Calculated properties

| crystal | symmetry | functional | remark | result | measured |
|---|---|---|---|---|---|
| WB₄ (tungsten tetraboride) | P6₃/mmc, No. 194 | RPBE//rev-vdW-DF2 | not checked against measurements | formation energy -0.23 eV atom⁻¹ | - |
| monoclinic Nb₆C₅ | - | optB88-vdW//rev-vdW-DF2 | not checked against measurements | formation energy -0.66 eV atom⁻¹ | - |
| Zr₄Al₃ | P6/mmm, No. 191 | rev-vdW-DF2 | - | formation energy -0.47 eV atom⁻¹ | - |
| beta1-NiZn | P4/mmm | r2SCAN+rVV10//rev-vdW-DF2 | not checked against measurements | formation energy -0.25 eV atom⁻¹ | - |
| WC-type ruthenium monoboride | - | RPBE//rev-vdW-DF2 | not checked against measurements | formation energy -0.33 eV atom⁻¹ | - |
| FeSi-type PtAl | - | RPBE//rev-vdW-DF2 | - | formation energy -1.02 eV atom⁻¹ | formation enthalpy = -47.95 kcal/mol (298 K) |
| Ti₄P₃ | I-43d, No. 220 | RPBE//rev-vdW-DF2 | not checked against measurements | formation energy (from solid Ti and black phosphorus) -1.14 eV atom⁻¹ | - |
| Mn5Si3-type Zr₅Si₃ | P6₃/mcm, No. 193 | rev-vdW-DF2 | - | formation energy -0.82 eV atom⁻¹ | formation enthalpy = -613 kJ/mol |